indium monosulfide (InS), freestanding sheet, +1.2% uniaxial strain along a shortest lattice vector
functional: AM05
valence band maximum below the vacuum level: 6.28 eV

Bi5SbSeTe8, freestanding sheet, +2% biaxial strain in its plane
functional: DFT (PBEsol)
valence band maximum below the vacuum level: 5.35 eV

BiSc5Se2Te7, sheet
functional: HSE06 hybrid DFT
remark: doubtful
valence band maximum below the vacuum level: 6.08 eV

Bi2O4Sr, freestanding sheet, +0.75% biaxial strain in its plane
functional: HSE06@PBE
valence band maximum below the vacuum level: 5.86 eV

CdCl6Ge, freestanding sheet
functional: PBE+D3
valence band maximum below the vacuum level: 7.73 eV

PtS2Se2Sn, freestanding sheet
functional: DFT (PBE)
valence band maximum below the vacuum level: 5.42 eV

platinum disulfide (PtS2), freestanding sheet, +2% biaxial strain in its plane
functional: DFT (PBE)
valence band maximum below the vacuum level: 6.33 eV

In4Se3S, sheet
functional: r2SCAN meta-GGA
remark: doubtful
valence band maximum below the vacuum level: 6.27 eV

Hf4S10Zr, freestanding sheet
functional: DFT-LDA
valence band maximum below the vacuum level: 6.42 eV

HfZrSn2S8, sheet
functional: DFT-LDA
valence band maximum below the vacuum level: 6.69 eV

PbO, sheet, +3% uniaxial strain in its plane, at right angles to a shortest lattice vector
functional: r2SCAN meta-GGA
valence band maximum below the vacuum level: 4.78 eV

InSb3Se3Te3, freestanding sheet
functional: DFT-LDA
remark: doubtful
valence band maximum below the vacuum level: 5.44 eV